{"compound": "Cl on S's site in free-standing monolayer 2H-WS2", "method": "r²SCAN+rVV10", "remark": "a lower bound, as the guest's own compounds aren't counted; not checked against measurements", "neutral defect formation energy (W-rich, Cl from Cl2 gas) [eV]": 0.22, "neutral defect formation energy (S-rich, Cl from Cl2 gas) [eV]": 1.49}
{"compound": "Re substituting for Mo in an isolated 2H-MoS2 monolayer biaxially compressed by 2%", "method": "DFT-HSE06", "remark": "a hybrid suits the metal reservoir poorly; a lower bound, as the guest's own compounds aren't counted; not checked against measurements", "formation energy of the neutral defect (Mo-rich, Re from hcp Re) [eV]": 1.95, "formation energy of the neutral defect (S-rich, Re from hcp Re) [eV]": -0.93}
{"compound": "Cr on W's site beside O on Se's site in free-standing monolayer 2H-WSe2", "method": "DFT-HSE06", "remark": "a hybrid suits the metal reservoir poorly; not checked against measurements", "formation energy when neutral (from bcc Cr, O2 gas, bcc W and solid Se) [eV]": -0.15}
{"compound": "an adatom of Bi on free-standing monolayer 2H-MoTe2", "method": "rev-vdW-DF2", "remark": "not checked against measurements", "ΔEf (q = 0, solid Bi reference) [eV]": 2.32}
{"compound": "free-standing hexagonal BN monolayer with one N atom replaced by Sn", "method": "r²SCAN+rVV10", "remark": "depends on the cell's size; not checked against measurements", "formation energy when neutral (from α-Sn and N2 gas) [eV]": 8.59}
{"compound": "In-site C in free-standing InSe single layer", "method": "rev-vdW-DF2", "remark": "not checked against measurements", "formation energy when neutral (from graphite and solid In) [eV]": 4.86}
{"compound": "O-site C in free-standing SnO single layer", "method": "DFT-HSE06", "remark": "not checked against measurements", "formation energy when neutral (from graphite and O2 gas) [eV]": 6.86}
{"compound": "Si_Se defect in a free-standing 2H-MoSe2 monolayer", "method": "DFT-HSE06", "remark": "a lower bound, as the guest's own compounds aren't counted; not checked against measurements", "neutral-state formation energy, Mo-rich, relative to Si in the cubic diamond structure (Fd-3m) [eV]": 1.73, "neutral-state formation energy, Se-rich, relative to Si in the cubic diamond structure (Fd-3m) [eV]": 2.88}